First-principles data

With vdW-DF2, we obtain for the sodium cadmium tin chloride Na2CdSnCl6 in R3 a mh* (harmonic average over directions) of 2.504 mₑ. With GGA-PBEsol, we obtain for AlGaN2 in R-3m a ρ_calc of 5.841 g cm⁻³, an average nearest-neighbor distance ⟨dNN⟩ of 2.056 Å, a lattice parameter a of 2.927 Å, a c of 14.34 Å and an Al-site bond length averaged over the 6 nearest neighbours of 2.042 Å. With GGA-PBEsol, we obtain for Al4HgSb4S in R3m a formation energy from the elements of -0.18 eV atom⁻¹. With r2SCAN+SOC, we obtain for HfNa2BrI5 in I4mm a formation energy from the elements of -1.38 eV atom⁻¹.